Simulation summary

r2SCAN+rVV10 gives a Si interstitial in magnesium cadmium telluride (Mg₃CdTe₄) (P-43m) (ordered phase of the alloy) a r_min(Si–Te), charge state q = +2 of 2.93 Å, a r_min(Si–Cd), charge state q = +1 of 2.63 Å, a r_min(Si–Cd), charge state q = -1 of 2.49 Å and a r_min(Si–Cd), charge state q = -2 of 2.47 Å.